With PBE0, we obtain for monoclinic LiLaYTaO<sub>6</sub> [Pc] an electronic band gap at the PBE0 level of 6.37 eV.
Calculations on Rb4Hf2B7N7F12 [P3] with PBE0 yield an electronic band gap at the PBE0 level of 6.42 eV.